Compound; System; Functional; Remark; Result
gaseous Ru(MeCp); name: (methylcyclopentadienyl)ruthenium; G0W0@ωB97X-D3(BJ)//ωB97X-D3(BJ); not checked against measurements; "binding energy of occupied level 7, counted from the highest, with levels of like energy grouped 9.3 eV; binding energy of occupied level 8, counted from the highest, with levels of like energy grouped 9.7 eV; binding energy of occupied level 9, counted from the highest, with levels of like energy grouped 12.2 eV; binding energy of occupied level 10, counted from the highest, with levels of like energy grouped 12.2 eV; binding energy of occupied level 11, counted from the highest, with levels of like energy grouped 12.5 eV; binding energy of occupied level 12, counted from the highest, with levels of like energy grouped 13.3 eV"
gaseous PCl2(hmds); name: (bis(trimethylsilyl)amino)dichlorophosphine; G0W0@ωB97X-D3(BJ)//ωB97X-D3(BJ); -; "binding energy of occupied level 7, counted from the highest, with levels of like energy grouped 12.1 eV; binding energy of occupied level 8, counted from the highest, with levels of like energy grouped 12.3 eV; binding energy of occupied level 9, counted from the highest, with levels of like energy grouped 12.9 eV; binding energy of occupied level 10, counted from the highest, with levels of like energy grouped 13.7 eV; binding energy of occupied level 11, counted from the highest, with levels of like energy grouped 14.0 eV; binding energy of occupied level 12, counted from the highest, with levels of like energy grouped 14.4 eV"
gaseous WCl4(NH2); name: amidotetrachlorotungsten; G0W0@ωB97X-D3(BJ)//ωB97X-D3(BJ); not checked against measurements; "binding energy of occupied level 7, counted from the highest, with levels of like energy grouped 12.0 eV; binding energy of occupied level 8, counted from the highest, with levels of like energy grouped 12.4 eV; binding energy of occupied level 9, counted from the highest, with levels of like energy grouped 12.9 eV; binding energy of occupied level 10, counted from the highest, with levels of like energy grouped 12.9 eV; binding energy of occupied level 11, counted from the highest, with levels of like energy grouped 13.3 eV; binding energy of occupied level 12, counted from the highest, with levels of like energy grouped 13.8 eV"
gaseous AlMe(SiMe3); name: methyl(trimethylsilyl)aluminium; G0W0@ωB97X-D3(BJ)//ωB97X-D3(BJ); not checked against measurements; "binding energy of occupied level 7, counted from the highest, with levels of like energy grouped 13.6 eV; binding energy of occupied level 8, counted from the highest, with levels of like energy grouped 13.8 eV; binding energy of occupied level 9, counted from the highest, with levels of like energy grouped 14.3 eV; binding energy of occupied level 10, counted from the highest, with levels of like energy grouped 14.6 eV; binding energy of occupied level 11, counted from the highest, with levels of like energy grouped 15.5 eV; binding energy of occupied level 12, counted from the highest, with levels of like energy grouped 21.9 eV"
gaseous Fe(CO)4(NH3); name: amminetetracarbonyliron; G0W0@ωB97X-D3(BJ)//ωB97X-D3(BJ); not checked against measurements; "binding energy of occupied level 7, counted from the highest, with levels of like energy grouped 15.7 eV; binding energy of occupied level 8, counted from the highest, with levels of like energy grouped 16.3 eV; binding energy of occupied level 9, counted from the highest, with levels of like energy grouped 18.3 eV; binding energy of occupied level 10, counted from the highest, with levels of like energy grouped 18.4 eV; binding energy of occupied level 11, counted from the highest, with levels of like energy grouped 18.5 eV; binding energy of occupied level 12, counted from the highest, with levels of like energy grouped 19.1 eV"
gaseous Ir(MeCp)(C2H4)2; name: bis(ethylene)(methylcyclopentadienyl)iridium; G0W0@ωB97X-D3(BJ)//ωB97X-D3(BJ); not checked against measurements; "binding energy of occupied level 7, counted from the highest, with levels of like energy grouped 10.5 eV; binding energy of occupied level 8, counted from the highest, with levels of like energy grouped 10.6 eV; binding energy of occupied level 9, counted from the highest, with levels of like energy grouped 11.8 eV; binding energy of occupied level 10, counted from the highest, with levels of like energy grouped 12.6 eV; binding energy of occupied level 11, counted from the highest, with levels of like energy grouped 12.8 eV; binding energy of occupied level 12, counted from the highest, with levels of like energy grouped 13.1 eV"
gaseous HfCl3(NHMe); name: trichloro(methylamido)hafnium; G0W0@ωB97X-D3(BJ)//ωB97X-D3(BJ); not checked against measurements; "binding energy of occupied level 7, counted from the highest, with levels of like energy grouped 13.1 eV; binding energy of occupied level 8, counted from the highest, with levels of like energy grouped 13.6 eV; binding energy of occupied level 9, counted from the highest, with levels of like energy grouped 15.1 eV; binding energy of occupied level 10, counted from the highest, with levels of like energy grouped 15.6 eV; binding energy of occupied level 11, counted from the highest, with levels of like energy grouped 16.9 eV; binding energy of occupied level 12, counted from the highest, with levels of like energy grouped 22.2 eV"
gaseous Si(OH)2(OMe)2; name: dihydroxydimethoxysilane; G0W0@ωB97X-D3(BJ)//ωB97X-D3(BJ); -; "binding energy of occupied level 7, counted from the highest, with levels of like energy grouped 15.7 eV; binding energy of occupied level 8, counted from the highest, with levels of like energy grouped 16.6 eV; binding energy of occupied level 9, counted from the highest, with levels of like energy grouped 17.2 eV; binding energy of occupied level 10, counted from the highest, with levels of like energy grouped 18.0 eV; binding energy of occupied level 11, counted from the highest, with levels of like energy grouped 19.3 eV"
gaseous S(OtBu)2; name: bis(tert-butoxo)sulfur; G0W0@ωB97X-D3(BJ)//ωB97X-D3(BJ); -; "binding energy of occupied level 7, counted from the highest, with levels of like energy grouped 13.1 eV; binding energy of occupied level 8, counted from the highest, with levels of like energy grouped 13.3 eV; binding energy of occupied level 9, counted from the highest, with levels of like energy grouped 13.7 eV; binding energy of occupied level 10, counted from the highest, with levels of like energy grouped 14.1 eV; binding energy of occupied level 11, counted from the highest, with levels of like energy grouped 14.5 eV; binding energy of occupied level 12, counted from the highest, with levels of like energy grouped 15.4 eV"
gaseous Ta(SiH3)Cl4; name: tetrachloro(silyl)tantalum; G0W0@ωB97X-D3(BJ)//ωB97X-D3(BJ); not checked against measurements; "binding energy of occupied level 7, counted from the highest, with levels of like energy grouped 13.1 eV; binding energy of occupied level 8, counted from the highest, with levels of like energy grouped 13.8 eV; binding energy of occupied level 9, counted from the highest, with levels of like energy grouped 13.8 eV; binding energy of occupied level 10, counted from the highest, with levels of like energy grouped 14.3 eV; binding energy of occupied level 11, counted from the highest, with levels of like energy grouped 14.8 eV; binding energy of occupied level 12, counted from the highest, with levels of like energy grouped 18.0 eV"
gaseous RhO(OH); name: hydroxooxorhodium; G0W0@ωB97X-D3(BJ)//ωB97X-D3(BJ); not checked against measurements; "binding energy of occupied level 7, counted from the highest, with levels of like energy grouped 12.2 eV; binding energy of occupied level 8, counted from the highest, with levels of like energy grouped 12.8 eV; binding energy of occupied level 9, counted from the highest, with levels of like energy grouped 13.8 eV; binding energy of occupied level 10, counted from the highest, with levels of like energy grouped 14.4 eV; binding energy of occupied level 11, counted from the highest, with levels of like energy grouped 14.9 eV; binding energy of occupied level 12, counted from the highest, with levels of like energy grouped 15.2 eV"
gaseous ZrBr; name: zirconium monobromide; G0W0@ωB97X-D3(BJ)//ωB97X-D3(BJ); "not checked against measurements; a ground state's spin is unsure"; binding energy of occupied level 7, counted from the highest, with levels of like energy grouped 37.1 eV
gaseous C2F3; name: trifluorovinyl radical; G0W0@ωB97X-D3(BJ)//ωB97X-D3(BJ); not checked against measurements; "binding energy of occupied level 7, counted from the highest, with levels of like energy grouped 17.8 eV; binding energy of occupied level 8, counted from the highest, with levels of like energy grouped 18.2 eV; binding energy of occupied level 9, counted from the highest, with levels of like energy grouped 18.9 eV; binding energy of occupied level 10, counted from the highest, with levels of like energy grouped 20.2 eV; binding energy of occupied level 11, counted from the highest, with levels of like energy grouped 20.7 eV; binding energy of occupied level 12, counted from the highest, with levels of like energy grouped 22.1 eV"
gaseous GeCpMe3; name: (cyclopentadienyl)trimethylgermane; G0W0@ωB97X-D3(BJ)//ωB97X-D3(BJ); -; "binding energy of occupied level 7, counted from the highest, with levels of like energy grouped 13.7 eV; binding energy of occupied level 8, counted from the highest, with levels of like energy grouped 13.9 eV; binding energy of occupied level 9, counted from the highest, with levels of like energy grouped 14.3 eV; binding energy of occupied level 10, counted from the highest, with levels of like energy grouped 16.0 eV; binding energy of occupied level 11, counted from the highest, with levels of like energy grouped 17.0 eV; binding energy of occupied level 12, counted from the highest, with levels of like energy grouped 17.5 eV"
gaseous Mo(C2H4)(CO)4; name: tetracarbonyl(ethylene)molybdenum; G0W0@ωB97X-D3(BJ)//ωB97X-D3(BJ); not checked against measurements; "binding energy of occupied level 7, counted from the highest, with levels of like energy grouped 14.3 eV; binding energy of occupied level 8, counted from the highest, with levels of like energy grouped 14.8 eV; binding energy of occupied level 9, counted from the highest, with levels of like energy grouped 15.1 eV; binding energy of occupied level 10, counted from the highest, with levels of like energy grouped 15.3 eV; binding energy of occupied level 11, counted from the highest, with levels of like energy grouped 15.8 eV; binding energy of occupied level 12, counted from the highest, with levels of like energy grouped 16.6 eV"
gaseous CuHCl; name: chlorohydridocopper; G0W0@ωB97X-D3(BJ)//ωB97X-D3(BJ); not checked against measurements; "binding energy of occupied level 7, counted from the highest, with levels of like energy grouped 14.7 eV; binding energy of occupied level 8, counted from the highest, with levels of like energy grouped 15.2 eV; binding energy of occupied level 9, counted from the highest, with levels of like energy grouped 16.3 eV; binding energy of occupied level 10, counted from the highest, with levels of like energy grouped 23.9 eV"